{"compound": "unsupported (110) nanosheet comprising 5 cationic layers of t-ZrO2 (P42/nmc)", "system": "Miller indices referred to a 3.6 × 3.6 × 5.2 Å cell, clean surface, symmetry-constrained", "method": "HSE06 on r²SCAN+rVV10 geometries", "remark": "not checked against measurements", "polymorph energy of the bulk from which the slab was cut, measured from the monoclinic (P21/c) bulk [meV per cation]": 95.3}
{"compound": "c-HfO2 (100) slab in vacuum (Fm-3m, 4 cation layers)", "system": "nothing adsorbed on either face", "method": "LDA on r²SCAN+rVV10 geometries", "remark": "not checked against measurements", "polymorph energy of the bulk from which the slab was cut, measured from the monoclinic (P21/c) bulk [meV per cation]": 166.0}
{"compound": "unsupported 6-cation-layer (111) slab cleaved from ferroelectric o-Hf0.5Zr0.5O2 (Pca21)", "system": "c-axis polarization, alternating hafnium and zirconium planes, uncovered surfaces", "method": "PBEsol on r²SCAN+rVV10 geometries", "remark": "not checked against measurements", "polymorph energy of the bulk from which the slab was cut, measured from the monoclinic (P21/c) bulk [meV per cation]": 55.2, "vacuum level (VL) offset of the +P face with respect to the −P face [eV]": -2.08}